Calculated properties

RbCo₂Se₃ (space group Cmcm); DFT (r2SCAN); nearest neighbours (Co–Se): 2.31 Å; nearest neighbours (Rb–Se): 3.54 Å
Y2Rh2Pd (space group P4/mbm); DFT (r2SCAN); nearest neighbours (Rh–Rh): 2.64 Å; nearest neighbours (Y–Rh): 2.73 Å; nearest neighbours (Rh–Pd): 2.80 Å
La2Sc2Ge2H (space group I4/mmm); DFT (r2SCAN); nearest neighbours (Sc–H): 2.18 Å; nearest neighbours (La–H): 2.90 Å; nearest neighbours (Sc–Ge): 2.92 Å
Ba₄Au₃ (space group C2/m); DFT (r2SCAN); nearest neighbours (Ba–Au): 3.27 Å
LuZrSb (space group I4/mmm); DFT (r2SCAN); nearest neighbours (Zr–Zr): 3.00 Å; nearest neighbours (Lu–Sb): 3.06 Å
K₂ZnP₄O₁₂ (space group Cc); DFT (r2SCAN); nearest neighbours (P–O): 1.47 Å; nearest neighbours (Zn–O): 2.02 Å; nearest neighbours (K–O): 2.62 Å
CaNi₂Sn₂ (space group C2/m); DFT (r2SCAN); nearest neighbours (Ni–Sn): 2.52 Å; nearest neighbours (Ca–Ni): 2.99 Å
Na₂FeNiAs₂ (space group P4̄m2); DFT (r2SCAN); nearest neighbours (Fe–As): 2.40 Å; nearest neighbours (Ni–As): 2.40 Å; nearest neighbours (Na–As): 3.01 Å
Ti4Ru3Al (space group Pmmm); DFT (r2SCAN); nearest neighbours (Ti–Ru): 2.61 Å; nearest neighbours (Ti–Al): 2.68 Å
BaNiZnGa₂ (space group P4/mmm); DFT (r2SCAN); nearest neighbours (Ni–Ga): 2.33 Å; nearest neighbours (Ni–Zn): 2.40 Å; nearest neighbours (Ba–Zn): 3.30 Å
V₅Ru₆Ga (space group Cmmm); DFT (r2SCAN); nearest neighbours (V–Ru): 2.57 Å; nearest neighbours (Ru–Ga): 2.58 Å
Sr₂Au₄Sn₃Sb (space group P4̄m2); DFT (r2SCAN); nearest neighbours (Au–Sn): 2.67 Å; nearest neighbours (Au–Sb): 2.83 Å; nearest neighbours (Sr–Au): 3.57 Å
La₆Co₂N (space group C2/m); r2SCAN+rVV10; nearest neighbours (La–Co): 2.36 Å; nearest neighbours (La–N): 2.40 Å
C₁₅H₁₈ClF₂NO (space group C2); r2SCAN+rVV10; nearest neighbours (H–Cl): 1.97 Å
Zr₂ON₂ (space group P1); DFT (r2SCAN); nearest neighbours (Zr–N): 2.07 Å; nearest neighbours (Zr–O): 2.10 Å
Sb₂AsS₄Cl (space group C2/m); r2SCAN+rVV10; nearest neighbours (As–S): 2.46 Å; nearest neighbours (Sb–S): 2.46 Å; nearest neighbours (As–Cl): 2.73 Å
Cs2Ba3Cu2Sb2S10 (space group C2/m); r2SCAN+rVV10; nearest neighbours (S–S): 2.15 Å; nearest neighbours (Cu–S): 2.26 Å; nearest neighbours (Sb–S): 2.43 Å; nearest neighbours (Ba–S): 3.20 Å; nearest neighbours (Cs–S): 3.48 Å
Ba6Bi2P (space group P21/c); r2SCAN+rVV10; nearest neighbours (Ba–P): 3.06 Å; nearest neighbours (Ba–Bi): 3.55 Å
Ta₃VRu (space group C2/m); DFT (r2SCAN); nearest neighbours (Ta–Ru): 2.72 Å; nearest neighbours (Ta–V): 2.73 Å; nearest neighbours (V–Ru): 2.73 Å
Ti4RhGa3 (space group P4/mmm); DFT (r2SCAN); nearest neighbours (Ti–Ga): 2.72 Å; nearest neighbours (Ti–Rh): 2.72 Å
LaZn2Sn2 (space group I4/mmm); DFT (r2SCAN); nearest neighbours (Zn–Zn): 2.37 Å; nearest neighbours (Zn–Sn): 2.78 Å; nearest neighbours (La–Zn): 3.52 Å
PdCu₂Zn (space group P4/mmm); DFT (r2SCAN); nearest neighbours (Cu–Cu): 2.59 Å; nearest neighbours (Pd–Zn): 2.59 Å
Fe₁₁TiO₁₆ (space group Pnnm); r2SCAN+U; nearest neighbours (Fe–O): 1.87 Å; nearest neighbours (Ti–O): 1.97 Å
Ba₆Sr₂RhAu (space group Fm3̄m); DFT (r2SCAN); nearest neighbours (Ba–Rh): 3.08 Å; nearest neighbours (Ba–Au): 3.32 Å; nearest neighbours (Ba–Sr): 4.52 Å
Cs₄BaF₆ (space group R3̄c); DFT (r2SCAN); nearest neighbours (Ba–F): 2.56 Å; nearest neighbours (Cs–F): 2.96 Å
Ca₃Mg₂Zn (space group P4/mmm); DFT (r2SCAN); nearest neighbours (Ca–Zn): 3.19 Å; nearest neighbours (Ca–Mg): 3.43 Å
BiCoPtO₆ (space group P3̄1c); r2SCAN+U; nearest neighbours (Co–O): 1.89 Å; nearest neighbours (Pt–O): 1.97 Å; nearest neighbours (Bi–O): 2.21 Å
Bi₃In₅O₁₂ (space group Ia3̄d); DFT (r2SCAN); nearest neighbours (In–O): 2.04 Å; nearest neighbours (Bi–O): 2.51 Å
Pd8Zn2Bi (space group C2/m); DFT (r2SCAN); nearest neighbours (Pd–Zn): 2.57 Å; nearest neighbours (Pd–Bi): 2.70 Å
Mn₂Ni₉Sn (space group P4/mmm); DFT (r2SCAN); nearest neighbours (Ni–Ni): 2.49 Å; nearest neighbours (Mn–Ni): 2.50 Å; nearest neighbours (Ni–Sn): 2.55 Å
KAtBr₄ (space group I4/mcm); r2SCAN+rVV10; nearest neighbours (At–Br): 2.75 Å; nearest neighbours (K–Br): 3.32 Å
Ag₂AlF₆ (space group P2₁/c); DFT (r2SCAN); nearest neighbours (Al–F): 1.80 Å; nearest neighbours (Ag–F): 2.22 Å